DFT results

Calculations on a Si dangling bond back-bonded to three O atoms near the interface of SiO₂ on Si₀.₇₅Ge₀.₂₅(001) strained to Si (3.6 Å into the amorphous SiO2 from interface 2, total charge 0, reaction: Si-Cl + H2O → Si-OH + HCl) with HSE06 hybrid DFT (remark: one path at one site in one model; the reactants have a lower arrangement; not checked against measurements) yield an energy of the initial state with respect to a lone neutral passivated site and a free H₂O molecule of 0.11 eV. With RPBE, we obtain for a Si dangling bond (backed by two Si and one O) near the interface of Al2O3 on Si(001) (0.6 Å into the Si from interface 1, the upper (001) face of Si against Al2O3, total charge 0, reaction: Si-H + H2O → Si-OH + H2) (remark: one path at one site in one model; not checked against measurements) an energy of the initial state with respect to a lone neutral passivated site and a free H₂O molecule of 0.51 eV, a ΔE_TS relative to a lone neutral passivated DB and H₂O gas of 1.73 eV and a ΔE of the final state (reference: passivated site alone at q = 0 and free H₂O) of 0.53 eV. With r2SCAN meta-GGA, we obtain for a Ga DB (As_2O back-bonded) near Al₂O₃/In₀.₅Ga₀.₅As(001) with cation termination (0.5 Å into the In0.5Ga0.5As from interface 2, the lower cation-terminated (001) face of In0.5Ga0.5As against Al2O3, total charge 0, reaction: Ga-H + H2O → Ga-OH + H2) (remark: one path at one site in one model; an end point may not be fully relaxed; not checked against measurements) an energy of the initial state with respect to a lone neutral passivated site and a free H₂O molecule of -0.54 eV.